At the PBEsol at r2SCAN's lattice level, a hafnium substitutional on silicon complexed with a boron substitutional on silicon in beta-Si3N4 in No. 176 (charge -1, C1 but nearly Cs symmetry, local vibrational mode: the 2nd highest of 3, in a phonon gap) (remark: its lab check passed, but had no case like this) shows a harmonic wavenumber of 813 cm-1.

According to B3LYP-D4/C-PCM, the second transition state in the aqueous cleavage of the Si-Si bond of SiH2-SiH2 in the ring SiH2(SiH2)5 (a cluster model of amorphous silicon) by water (3 further explicit waters, in pure water, associative path; at this point: Si-Si breaks) has a Si–Si distance to the leaving group of 2.749 angstrom and a magnitude of the imaginary vibrational frequency of 96 cm-1.

At the LAK on r2SCAN geometries level, a Ga atom (bonded to 4 O; 3.04 Å from the defect) at interstitial H (charge +1; as a hydroxyl; nearest metals Zn at 2.3 Å, In at 2.6 Å, In at 2.7 Å, In at 2.7 Å and Zn at 3.0 Å) in amorphous indium gallium zinc oxide with an atomic ratio of In:Ga:Zn = 5:1:3 (remark: such values missed their lab check; a learned potential made the glass) shows a ⁷¹Ga quadrupolar coupling constant C_Q of -18.2 MHz.

At the ωB97M-V//ωB97X-D3(BJ) level, the gas-phase dissociation SiMe2(SiH3)⁻ → SiMe2 + SiH3⁻ (remark: not checked against measurements) shows a dissociation energy at 0 K of 2.14 eV.

According to r2SCAN, a boron substitutional on titanium in tetragonal BaTiO3 in No. 99 (remark: the perfect host is probably unstable at 0 K; this charge state isn't settled) has a B local moment for q = +2 (PAW sphere) of -0.01 μB.

At the ωB97X-D3(BJ) level, gaseous InHMe2⁻ (doublet, anion of: hydridodimethylindium) shows a zero point energy (ZPE) of 2.023 eV.

According to RPBE//rev-vdW-DF2, an adlayer of acac on Al-terminated RuAl(100) (1.07 nm² cell, acac: acetylacetonate) (remark: not checked against measurements) has an average formation energy per adsorbate at a coverage of 0.9 nm⁻², relative to gas-phase CH4, H2O and H2 of 4.81 eV, an average formation energy per adsorbate at a coverage of 2.8 nm⁻², relative to gas-phase CH4, H2O and H2 of 4.78 eV and an average formation energy per adsorbate at a coverage of 3.7 nm⁻², relative to gas-phase CH4, H2O and H2 of 5.47 eV.

According to r2SCAN+rVV10, the removal of one surface atom as H2O(g) on amorphous HfO2, initial OH coverage 6.7 nm⁻², adsorbed HF amount 0.8 nm⁻² (1.20 nm² cell) (remark: not checked against measurements; a rebuilt layer, which a real surface needn't reach; an upper bound; one patch of a glass that a learned potential made) has an E_rem, lowest value among the sites found, any ligands sourced from the surface of 0.94 eV.

According to ωB97X-D3(BJ), the gas-phase protolysis Al(C2H5)3 + N2H4 → Al(NH2NH)(C2H5)2 + C2H6 has a R_Al–C (reacting bond in reactant 1) of 1.96 angstrom, a Mayer bond index for the Al-C bond that reacts in the first reactant of 1.03, a Hirshfeld charge q_Al in reactant 1 of 0.57 e, a second reactant's reacting H–N bond length of 1.02 angstrom and a H–N Mayer bond order in the second reactant (reacting bond) of 0.99.

According to r2SCAN+rVV10, the band of the twist of CH2 bonded to C and Si (mixed with the rock of CH3 bonded to C; the lower in wavenumber of 2 such; one mode per cell) at the reacting site after the step Si-H* + Si(nPr)(OMe)3 → Si-Si(nPr)(OMe)2* + MeOH on hydrogen-terminated silicon (100)-(2×1) with one hydrogen atom at each end of every dimer (1.2 nm² cell) (remark: the product may have lower forms) has a harmonic wavenumber of 993 cm-1 and a harmonic wavenumber with deuterium substituted for hydrogen of 732 cm-1.

At the r2SCAN on HSE06 geometries level, a vacant aluminum site in sapphire (Al2O3) (charge -2, spin 1/2, about C1 symmetry, nucleus: O with 3 Al at 1.77 to 1.84 Å, 2.7 Å from the atom with the most spin) shows an electric quadrupole interaction constant eQV_zz/h of O-17 of 3.80 MHz and a net spin within the atom's Voronoi cell of 0.035 electrons.

According to r2SCAN + transition-state theory with r2SCAN vibrations, orthorhombic Si2 Ti1 in No. 63 (stoichiometric crystal) (remark: this method missed its lab check on diffusion in compounds; leaves out a mechanism that could be faster; a lower path may exist) has an Arrhenius activation energy of the b-axis mass-transport diffusion coefficient of complete formula units (not a tracer coefficient) at 300 °C of 5.12 eV, a lg(D_∥b/(cm²/s)) for net, non-tracer transport of complete formula units, T = 100 °C of -66.6, a lg(D_∥b/(cm²/s)) for net, non-tracer transport of complete formula units, T = 300 °C of -42.5, a lg(D_∥b/(cm²/s)) for net, non-tracer transport of complete formula units, T = 400 °C of -35.8, an Arrhenius prefactor for net mass transport of formula units along [010], non-tracer diffusivity of 300 cm²/s and a b-axis activation volume for net diffusive transport of whole formula units (not tracer diffusion) of 1.78 atomic volumes.